First-principles data

Task: estimate the r²SCAN+rVV10 result for a surface Ru atom (bonded to 6 Al and 4 Ru, and to F of the adsorbate; level with the adsorbate-free surface's top heavy atom) beside reacted ClF3 (split into Cl (on Al and Ru), F (on Al and Ru) and 2 × F (on Al)) on bare (110) face of RuAl (surface coverage 1.00 nm⁻²) (remark: other products may be lower).
Answer: min. Ru-Al bond distance 2.48 angstrom, maximum bond distance r_max(Ru–Al) 2.75 angstrom, shortest Ru–Ru bond 2.71 angstrom, max. Ru-Ru bond distance 3.22 angstrom and ruthenium–fluorine bond distance to the adsorbate 2.43 angstrom